We ran r2SCAN on tantalum at the Σ5 (210)[001] symmetric tilt grain boundary in fcc iridium (most stable site, one solute atom per 0.83 nm²) and found that its nearest Ir neighbor distance of the Ta solute is 2.62 Å, its atoms-in-molecules (AIM) charge of the Ta solute atom is 1.77 e and its Voronoi volume of the Ta solute is 14.5 Å³.